Simulation summary

intermetallic ScPtSn, (101̄0) surface slab, around 8 angstroms thick, outermost platinum swapped out for palladium by r²SCAN -> electronic DOS in a window of about ±0.2 eV centered on the Fermi energy 0.764 states/eV per atom
Ag₂HgSnS₂Se₂ (space group P1) by DFT-LDA (remark: doubtful: it includes the strain energy of another functional's geometry) -> E_form -0.22 eV/atom
CaNiSiGe₂ (space group I4mm), (100) surface plane, t_film = 8.4 Å by GGA-PBEsol -> specific surface energy 0.98 J/m2
ordered MnAl₀.₇₅Ga₀.₂₅Ge (space group I4mm) by SOGGA -> E_form -0.24 eV/atom
CaAgAsO₄ (space group Cmcm), neutral oxygen vacancy (site 2 of 2), 28-atom supercell, referenced to the pure elements by SevenNet-0+D3(BJ) (machine-learned potential) -> E_f 2.94 eV
β′-Mg₉Si₅ by WC -> electronic DOS in a window of about ±0.4 eV centered on the Fermi energy 0.122 states/eV per atom
MoPtPdNi (space group P4mm), (110) surface, 7.7 Å film by r2SCAN+rVV10 -> specific surface energy 2.72 J/m2
TaW₃S₂Se₆ (space group P6̄m2), neutral antisite selenium on the sulfur sublattice, supercell size: 48 atoms by optPBE-vdW -> electronic DOS in a window of about ±0.4 eV centered on the Fermi energy 0.186 states/eV per atom
potassium silver fluoride KAgF₆ (space group R3̄m), (112̄0) surface plane, t_film = 7.7 Å by HSE -> specific surface energy 0.05 J/m2
intermetallic Zr₅TaZn₄ (space group P4/mmm), (110) surface plane, t_film = 7.1 Å by HSE -> electronic DOS in a window of about ±0.2 eV centered on the Fermi energy 0.833 states/eV per atom
ordered InP₀.₂₅As₀.₅Sb₀.₂₅ (space group P4̄m2), neutral phosphorus vacancy, supercell size: 32 atoms by HSE -> calculated width of the largest electronic gap close to EF 0.355 eV, calculated electronic gap between occupied and empty levels 0.000 eV
LuScB₂O₆ (space group R3̄) by GGA-PBEsol -> low-frequency dielectric constant 13.5
intermetallic TaWMo (space group Fmm2), (100) surface plane, t_film = 6.4 Å by r²SCAN -> average nearest-neighbor distance ⟨dNN⟩ 2.593 Å, film thickness (nucleus to nucleus) 4.792 Å, min. internuclear distance 2.555 Å
LaBiO4, (001) film, about 10 Å thick (on the ordered crystal's own axes) by vdW-DF-cx -> calculated direct band gap 0.669 eV
In₂BSb₃ (space group I4̄m2), bismuth-on-antimony substitution (next to 2 B), 1/15 substitution by HISS -> electronic DOS in a window of about ±0.4 eV centered on the Fermi energy 0.045 states/eV per atom
indium sulfide In₃S₄ (space group I4₁/amd) by r²SCAN -> electronic DOS in a window of about ±0.4 eV centered on the Fermi energy 0.326 states/eV per atom